| compound | symmetry | system | functional | remark | result |
|---|---|---|---|---|---|
| C solute at the fcc Ir Σ5 (001) twist boundary | - | number of solute atoms per unit GB area = 1.35 nm⁻² | PBEsol | the same calculation in r2SCAN missed its lab check | lowest segregation energy E_seg,min with respect to the most stable solute site in bulk Ir (negative if bound) -1.06 eV |
| supported Bi_6 cluster on a single layer of MoSe₂ | - | without surface reaction | HSE06+D3(BJ)//r²SCAN+rVV10 | the same calculation in r2SCAN+rVV10 missed its lab check; the flat form isn't level | ΔE(upright or heaped − flat-lying) -2.10 eV |
| isolated slab with 6 metal-atom layers built from bulk ferroelectric Pca21 ZrO₂ in the (001) orientation | - | polarization along the c axis, 1×2 cell, 2 added OH⁻ ions on the positive face and 2 added H⁺ ions on the negative face, 1 Y_Zr with 1 H_i in the 53 Å² cell, dopants in the outer cation layer of the positive polar surface | LDA on r²SCAN+rVV10 geometries | the same calculation in r2SCAN+rVV10 missed its lab check; includes a lasting rearrangement of the host | energy change on moving Y from the middle of the film to this layer (negative if favorable) -0.817 eV per Y |
| BN | F-43m | C on N's site next to Si on B's site, in its lowest form at each charge | r2SCAN | not checked against measurements | P_min (q = 0), lowest principal value of the elastic dipole tensor Pij (P > 0 for expansion) 20.6 eV; middle principal value of the elastic dipole tensor Pij at q = 0 (positive = expands the crystal) 20.6 eV; maximum eigenvalue of the elastic dipole tensor Pij for q = 0 (positive = expansive) 21.5 eV |
| zinc-blende SiGe | F-43m | Pd on Si's site, an ordered alloy, charge +1, spin 1/2, about C3v symmetry, nucleus: Ge with 4 Si at 2.40 to 2.41 Å, 7.96 Å from the atom with the most spin, mean of 3 alike | DD-PBE0 on HSE06 geometries | sensitive to the k-mesh; the isotropic part lacks core polarization | isotropic hyperfine coupling A_iso of the ⁷³Ge nucleus -3.02 MHz; ⁷³Ge axial hyperfine parameter b (defined by A∥ = a + 2b) -0.75 MHz |
| Ni(CH₂CHCH₂)₂* → Ni(CH₂CHCH₂)(CH₂CCH₂)* + H* on Ni-precovered, Si-terminated NiSi₂(111) (15.6 Ni/nm²) | - | in-plane cell area 1.15 nm² | rev-vdW-DF2 | this method missed its lab check on clean surfaces' barriers; it binds differently on the clean surface | change in apparent activation energy relative to the clean surface, both measured from the gas phase -0.07 eV |
| one additional Cl atom incorporated in an amorphous W₂C matrix | - | in one cell, at the highest saddle of the easiest endless path, with nearby atoms W 2.26, W 2.32, W 2.36, W 2.43, C 2.58 Å away, without zero-point energy | PBEsol on rescaled r²SCAN geometries | not checked against measurements; the glass itself settled at a saddle, which makes this unsure; for H in metallic glasses such barriers are mostly above the measured ones; a learned potential made the glass | Ea,perm (per atom, vs. Cl₂ gas) 5.47 eV |
| In-Zn-O in the amorphous phase (In:Zn at. ratio 1:2) | - | O atom (neighbours Zn at 1.87 Å (which has 3 O), Zn at 1.99 Å (4 O), Zn at 2.00 Å (4 O), Zn at 2.03 Å (4 O); 2.8 Å from the defect) at an O vacancy (charge +2; the missing O was bonded to 1 In and 3 Zn; nearest metals Zn at 1.6 Å, Zn at 2.2 Å, Zn at 2.2 Å, In at 3.2 Å and In at 3.3 Å) | r²SCAN with half a core hole | such values missed their lab check; a learned potential made the glass; includes a lasting rearrangement of the glass | O K-edge XAS onset shift vs. the same atom in the defect-free structure -0.21 eV; ΔE_centroid (O K-edge XAS, relative to the same atom without the defect) -0.11 eV |
| reaction RuCp2* + H* → Ru(Cp)* + CpH* on Ru(10-15) | - | - | harmonic transition-state theory on RPBE//rev-vdW-DF2 | an adsorbate's ring lies on the surface, and has nearly left its metal; only an estimate, as no saddle converged | base-10 logarithm of the per-site reverse rate constant in s⁻¹ at 300 °C and unit coverages -10.4 |
| non-crystalline InGaZnO₄ | - | Ga atom (neighbours O at 1.86, 1.90, 1.92, 1.97 and 2.19 Å; nearest metal Ga at 2.75 Å; 4.51 Å from the defect) at an O vacancy holding one H (charge 0; as H on metal; the missing O was bonded to 2 Ga and 1 Zn; nearest metals Ga at 1.7 Å, Ga at 1.8 Å, Zn at 2.0 Å, Zn at 3.8 Å and In at 3.8 Å) | LAK on r²SCAN geometries | a learned potential made the glass; it may ionize in a larger cell; this form is never the stable one in HSE06 | atomic s spin population ρs in the PAW sphere 0.002 electrons; l = 1 projected spin population in the atom's PAW augmentation sphere 0.001 electrons; on-site d spin population (PAW sphere) 0.001 electrons |
| borophosphosilicate glass with three B and two P to 14 Si (modelled as Si28B6P4O75) | - | reaction B-O + CH3OH → B-OCH3 + H-O of one molecule with one B-O bond, at one 1.35 Å bond picked as typical, with the attacked B bonded to 3 O, and the leaving O to 1 B and 1 Si at an angle of 149° to the bond | rev-vdW-DF2 on r²SCAN+rVV10 geometries | barely checked against measurements; the glass is a bond-switching model; probably about 0.2 eV too low, to judge by coupled cluster on molecules; the attacked bond doesn't fully break | activation barrier ΔE‡ referenced to the molecule's most stable precursor state at the bond 1.21 eV |
| α-cristobalite SiO₂(101) surface with a single-silanol density of 4.9 nm⁻² | - | reaction O-Zr(NMe2)3* + O → O-Zr(NMe2)2(NMeCH2)* + OH (hydrogen abstraction by a radical; following O-H* + Zr(NMe2)4 → O-Zr(NMe2)3* + HNMe2; the grafted Zr is bonded to one O and one OH of the surface), A = 1.63 nm² per surface cell | RPBE//r²SCAN+rVV10 | not checked against measurements; the starting surface has a lower form | best-site reaction energy including product desorption, from separated reactants to separated products (best of the sites found) -0.73 eV |